1. gaseous RuMeCl, name: chloro(methyl)ruthenium: PBE0-D3(BJ)//ωB97X-D3(BJ) (remark: the singlet is spin-contaminated, so the true gap may differ much; a ground state's spin is unsure) electronic energy of the singlet relative to the quintet 0.55 eV
2. gaseous MoCl2(PMe3)2, name: dichlorobis(trimethylphosphine)molybdenum: ωB97M-V//ωB97X-D3(BJ) (remark: the singlet is spin-contaminated, so the true gap may differ much; a ground state's spin is unsure) electronic energy of the singlet relative to the quintet 0.37 eV
3. gaseous MoEt⁻, quintet, anion of: ethylmolybdenum: r2SCAN-D4//ωB97X-D3(BJ) (remark: the singlet is spin-contaminated, so the true gap may differ much) electronic energy of the singlet relative to the quintet 0.59 eV
4. gaseous MoCl2(CO), name: carbonyldichloromolybdenum: ωB97M-V//ωB97X-D3(BJ) (remark: the singlet is spin-contaminated, so the true gap may differ much; a ground state's spin is unsure) electronic energy of the singlet relative to the quintet 0.30 eV